First-principles data

| crystal | system | functional | mean nearest-neighbour distance [Å] | film thickness measured between the outermost atomic centers [Å] | shortest interatomic distance d$_{min}$ [Å] |
|---|---|---|---|---|---|
| hcp nickel(0001) | 4.1 Å film | PBE | 2.446 | 1.981 | 2.446 |